First-principles data

compound; space group; system; functional; remark; result
monoclinic H3PO4; Cm; at 2 GPa; r2SCAN+D3(BJ); -; computed smallest direct gap 7.207 eV
InSiO3; P-31m; -3% uniaxial strain along [1-100]; evGW0@r2SCAN; -; computed smallest direct gap 4.737 eV
WMoS2Te2; P-3m1; -; DFT-LDA; doubtful: the gap is so narrow that the bands may be crossed or inverted; computed smallest direct gap 0.313 eV
zinc-blende BeS; F-43m; +1.5% biaxial strain in the (111) plane; HSE06 hybrid DFT; -; "computed smallest direct gap 6.633 eV; hole mass (harmonic mean over directions) 0.461 m_e; energy relative to the unstrained cell 4.595 meV/atom; mean in-plane stress, positive in tension 3.404 GPa"